DFT results

## HfBaAsPO₈ (space group Cm), under biaxial strain of +2.4% in the (100) plane
r2SCAN meta-GGA results
⟨σ_∥⟩ (tension positive): 3.610 GPa

## BeSiP2 (space group Amm2)
HSE06 hybrid DFT results
volume: 16.6 A^3/atom